fluorine diffusion along the Σ=13 (510)[001] symmetric tilt boundary of body-centred cubic Mo / r2SCAN (remark: this method missed its lab check) / energy change on segregation from the lowest-energy site in bulk Mo (negative if energetically favourable) -2.95 eV